formula  symmetry  case  functional  surface energy [J/m²]
Mg5Se4S  Immm  (010) surface, ending in Mg5Se4S over Mg5Se4S  r2SCAN meta-GGA  0.41